DFT (r2SCAN) run on barium squarate (BaC₄O₄) in I4̄m2, #119 finished: D_calc = 2.90 g/cm³, atomization energy per atom = 6.05 eV atom⁻¹
DFT (r2SCAN) run on YNiSi in P6̄m2, #187 finished: D_calc = 5.35 g/cm³, atomization energy per atom = 5.29 eV atom⁻¹, electronic density of states at the Fermi level N(E_F) = 0.87 per eV per atom
r²SCAN+rVV10 run on TlLa₂CuSe₄ in Cmcm, #63 finished: D_calc = 6.32 g/cm³, E_compound − E_competing phases = 20 meV/atom, atomization energy per atom = 4.80 eV atom⁻¹
r²SCAN+rVV10 run on LuIn₅P₆S₂₄ in C2, #5, non-spin-polarized finished: D_calc = 3.25 g/cm³, atomization energy per atom = 3.71 eV atom⁻¹
r²SCAN+rVV10 run on InGaS2 in R3m finished: D_calc = 4.32 g/cm³, E_compound − E_competing phases = 48 meV/atom, atomization energy per atom = 3.65 eV atom⁻¹
DFT (r2SCAN) run on NaYPdSn in F4̄3m, #216 finished: D_calc = 6.84 g/cm³, E_compound − E_competing phases = 107 meV/atom, atomization energy per atom = 3.77 eV atom⁻¹
DFT (PBE) run on NbBe₅ in P6/mmm, #191 finished: D_calc = 4.00 g/cm³, E_compound − E_competing phases = 15 meV/atom, atomization energy per atom = 4.47 eV atom⁻¹, electronic density of states at the Fermi level N(E_F) = 0.35 per eV per atom
DFT (r2SCAN) run on CaNiC₂ in P4/mmm, #123 finished: D_calc = 3.20 g/cm³, E_compound − E_competing phases = 163 meV/atom, atomization energy per atom = 5.60 eV atom⁻¹, electronic density of states at the Fermi level N(E_F) = 0.22 per eV per atom
r²SCAN+U run on LiCoF4 in Cmmm finished: D_calc = 3.75 g/cm³, E_compound − E_competing phases = -23 meV/atom
DFT (r2SCAN) run on La₃AgSiS₇ in P6₃, #173 finished: D_calc = 4.65 g/cm³, E_compound − E_competing phases = -32 meV/atom, atomization energy per atom = 5.20 eV atom⁻¹
DFT (r2SCAN) run on Li₆MgO₄ in R3̄m, #166 finished: D_calc = 2.41 g/cm³, atomization energy per atom = 4.19 eV atom⁻¹
r²SCAN+rVV10 run on Sr₂YN₂ in P3̄m1, #164 finished: D_calc = 4.37 g/cm³, E_compound − E_competing phases = 61 meV/atom, atomization energy per atom = 4.75 eV atom⁻¹, electronic density of states at the Fermi level N(E_F) = 0.15 per eV per atom
DFT (r2SCAN) run on KScS₂ in R3̄m, #166 finished: D_calc = 2.67 g/cm³, E_compound − E_competing phases = -87 meV/atom, atomization energy per atom = 4.73 eV atom⁻¹
DFT (r2SCAN) run on Pb₂InNb₃O₁₀ in Pmc2₁, #26 finished: D_calc = 6.64 g/cm³, E_compound − E_competing phases = 79 meV/atom, atomization energy per atom = 5.81 eV atom⁻¹
r²SCAN+rVV10 run on ZrSiSe in P4/nmm finished: D_calc = 5.92 g/cm³, E_compound − E_competing phases = -109 meV/atom, atomization energy per atom = 5.72 eV atom⁻¹, electronic density of states at the Fermi level N(E_F) = 0.09 per eV per atom; vs observed: density 5.98 g/cm³ (tetragonal, X-ray density)
DFT (r2SCAN) run on Cs₃TlF₆ in P2₁/c, #14 finished: D_calc = 5.05 g/cm³, E_compound − E_competing phases = -15 meV/atom, atomization energy per atom = 3.59 eV atom⁻¹
DFT (r2SCAN) run on chalcopyrite copper gallium sulfide in I4̄2d, #122 finished: D_calc = 4.40 g/cm³, E_compound − E_competing phases = -68 meV/atom; vs observed: density 4.35 g/cm³ (gallite, calculated from X-ray cell)
DFT (PBE) run on BSeF in Amm2, #38 finished: D_calc = 2.24 g/cm³, E_compound − E_competing phases = 60 meV/atom, atomization energy per atom = 4.61 eV atom⁻¹
DFT (r2SCAN) run on Cs2CdP2O7 in Pnma finished: D_calc = 4.04 g/cm³, E_compound − E_competing phases = -22 meV/atom, atomization energy per atom = 4.75 eV atom⁻¹
r²SCAN+rVV10 run on Ba₂NiRhF in R3m, #160 finished: D_calc = 5.98 g/cm³, atomization energy per atom = 4.48 eV atom⁻¹, electronic density of states at the Fermi level N(E_F) = 0.664 per eV per atom
optB86b-vdW run on Pd₃W₄S₁₄ in P312, #149 finished: D_calc = 6.10 g/cm³, E_compound − E_competing phases = 56 meV/atom
rev-vdW-DF2 run on Sr₃Bi₄I₂ in I4/mmm, #139 finished: D_calc = 6.92 g/cm³, E_compound − E_competing phases = 28 meV/atom, electronic density of states at the Fermi level N(E_F) = 0.33 per eV per atom
r²SCAN+D4 run on AsTeCl in P21/c finished: D_calc = 4.80 g/cm³
DFT (r2SCAN) run on SrMgCd in P6̄2m, #189 finished: D_calc = 4.08 g/cm³, atomization energy per atom = 1.76 eV atom⁻¹, electronic density of states at the Fermi level N(E_F) = 0.744 per eV per atom
r²SCAN+rVV10 run on KSn₂Br₅ in I4/mcm, #140 finished: D_calc = 4.56 g/cm³, E_compound − E_competing phases = -15 meV/atom, atomization energy per atom = 3.05 eV atom⁻¹
DFT (r2SCAN) run on PdPbSb in P2₁3, #198 finished: D_calc = 9.75 g/cm³, E_compound − E_competing phases = 60 meV/atom, atomization energy per atom = 3.39 eV atom⁻¹, electronic density of states at the Fermi level N(E_F) = 0.50 per eV per atom
r²SCAN+rVV10 run on Bi₄Re₂O₁₃ in P2₁, #4 finished: D_calc = 7.81 g/cm³, E_compound − E_competing phases = 9 meV/atom, atomization energy per atom = 4.90 eV atom⁻¹
DFT (r2SCAN) run on NaCl-type scandium antimonide finished: D_calc = 5.44 g/cm³, E_compound − E_competing phases = -228 meV/atom, atomization energy per atom = 4.41 eV atom⁻¹, electronic density of states at the Fermi level N(E_F) = 0.14 per eV per atom; vs observed: cohesive energy 774 kJ/mol (heats of formation)
r²SCAN+rVV10 run on Li2MgZnN2 in R3m finished: D_calc = 3.71 g/cm³, E_compound − E_competing phases = -2 meV/atom, atomization energy per atom = 3.34 eV atom⁻¹
r²SCAN+rVV10 run on lanthanum nitride (LaN) in R3m, #160 finished: D_calc = 6.84 g/cm³, E_compound − E_competing phases = -198 meV/atom, atomization energy per atom = 6.10 eV atom⁻¹; vs observed: LaN (Fm-3m): cohesive energy 6.26 eV per atom; LaN (cubic, Fm-3m): density 6.73 g/cm³ (298 K)
DFT (PBEsol) run on Mo₄Ni₃Al₅B₄ in Pmmm, #47 finished: D_calc = 6.73 g/cm³, electronic density of states at the Fermi level N(E_F) = 0.37 per eV per atom
r²SCAN+rVV10 run on beryllium azide (Be(N₃)₂) in P4̄m2, #115 finished: D_calc = 1.90 g/cm³, atomization energy per atom = 4.48 eV atom⁻¹